Calculated properties

[EAM (force field)] NiAgCu2 (space group R3m): elastic constant C44 = 26.16 GPa, Poisson's ratio (Hill average) = 0.388, longitudinal speed of sound in a polycrystal = 4.114 km/s, transverse speed of sound in a polycrystal = 1.758 km/s, elastic Debye temperature = 249.3 K
[r2SCAN] Zn4Cd4Se7Te (space group Pmm2), neutral vacant Zn site (site 1 of 4), relative to the pure elements, supercell of 32 atoms: defect formation energy = 3.5 eV
[HSE06] (10-10)-oriented Sn3Cu2Au surface (space group P-3m1), slab thickness = 7.3 Å (remark: doubtful: it includes the strain energy of another functional's geometry): surface energy = 0.8 J/m²
[MACE-MPA-0+D3(BJ) (machine-learned potential)] Lu2S3O (space group Cm): volume = 20 Å³ per atom
[MS-B86bl] tellurobismuthite (Bi2Te3), As substitutional on Te (3-fold site), 1 in every 21 substituted: calculated widest gap near the Fermi level = 0.397 eV, calculated gap between filled and empty levels = 0.000 eV [experimental value: undoped Bi2Te3 (R-3m): band gap 0.15 eV (300 K)]
[r²SCAN+rVV10+SOC] Sn5Ge5Si6 (space group P3m1), neutral vacant Ge site (site 3 of 5), relative to the pure elements, supercell of 48 atoms (remark: doubtful: it includes the strain energy of another functional's geometry): defect formation energy = -0.2 eV
[PBEsol] (10-10)-oriented Zn2MgF6 surface (space group P-31m), slab thickness = 13.3 Å: electron affinity = 3.4 eV
[HSE06] SnGe3O8 (space group C2), B substitutional on Ge (site 2 of 2), 1 in every 6 substituted: lattice constant a = 6.998 Å, lattice constant b = 7.280 Å, lattice constant c = 7.313 Å, mean distance from the doped site to its 4 nearest neighbours = 1.458 Å, change in volume per atom = -6.478 %